GaN, Mn–vacancy complex (Mn<sub>Ga</sub>–V<sub>N</sub>), charge +1, spin 2, about Cs symmetry, nucleus: Ga with 4 N at 1.93 to 1.98 Å, 3.12 Å from the atom with the most spin, mean of 2 alike by HSE06 (remark: the isotropic part lacks core polarization) => isotropic hyperfine parameter a(⁶⁹Ga) 8.96 MHz, dipolar hyperfine coupling T(⁶⁹Ga) (A∥ = A<sub>iso</sub> + 2T) 0.62 MHz
monoclinic Ga<sub>2</sub>O<sub>3</sub>, Be–F complex (Be<sub>Ga</sub>–F<sub>O</sub>), charge +1, spin 1/2, on the Ga site with 4 O at a mean 1.84 Å and the O site with 3 Ga at a mean 1.91 Å, about C1 symmetry, nucleus: Ga with 6 O at 1.91 to 2.13 Å, 2.13 Å from the atom with the most spin by DD-PBE0 on HSE06 geometries (remark: the isotropic part lacks core polarization) => isotropic hyperfine parameter a(⁶⁹Ga) -32.4 MHz, dipolar hyperfine coupling T(⁶⁹Ga) (A∥ = A<sub>iso</sub> + 2T) -0.37 MHz